DFT results

According to ωB97X-D3(BJ), the transition state of the gas-phase reaction MoCp2 + SiF(OH)(OSiH3)2 → MoH(OSiF(OSiH3)2)Cp2 (singlet path; second reactant: a molecular model of a silanol beside a fluoride; surface modeled: silica) has a breaking H–O bond length of 1.20 angstrom, a breaking-bond H-O MBO of 0.43, a length of the forming Mo–H bond of 1.81 angstrom, a Mo–H Mayer bond order (forming bond) of 0.43, a length of the forming Mo–O bond of 2.24 angstrom and a Mo–O Mayer bond order (forming bond) of 0.25.